{"formula": "In5Al", "sg": "Cmmm", "case": "(010) surface, 13.2 Å film", "xc": "HSEsol", "theoretical E_gap [eV]": 0.00}
{"formula": "IrSbAs", "sg": "P21/c", "xc": "HSE", "theoretical minimum direct band gap [eV]": 1.338}
{"formula": "TaMnCo2", "sg": "Fm-3m", "xc": "r²SCAN", "net magnetization [μB/atom]": 1.50}
{"formula": "ScPtAgIn(110)", "sg": "F-43m", "case": "4.7 Å thick", "xc": "r²SCAN", "surface energy γ [J m-2]": 1.12}
{"formula": "ordered LaTe0.75S0.25(11-20)", "sg": "R-3m", "case": "4.4 Å thick", "xc": "r²SCAN", "remark": "doubtful", "electronic DOS in a window of about ±0.2 eV centered on the Fermi energy [states/eV per atom]": 0.988}
{"formula": "In4HgTe3", "sg": "P2/c", "case": "As-on-Te substitution (site 2 of 3), on 1 of 12 sublattice sites", "xc": "vdW-DF2", "remark": "doubtful: it includes the strain energy of another functional's geometry", "substitutional energy [eV]": 0.77}
{"formula": "Ti3AgS6", "sg": "P-31c", "case": "P-on-S substitution, on 1 of 24 sublattice sites", "xc": "r²SCAN", "length of lattice vector a [Å]": 5.962, "c-axis length [Å]": 12.75, "average distance from the impurity site to the 4 nearest atoms [Å]": 2.438, "volume change per atom [%]": 0.123}
{"formula": "ordered In0.5Ga0.5S", "sg": "I4/mcm", "case": "Cd-on-Ga substitution, on 1 of 8 sublattice sites", "xc": "AM05", "electronic DOS in a window of about ±0.4 eV centered on the Fermi energy [states/eV per atom]": 0.206}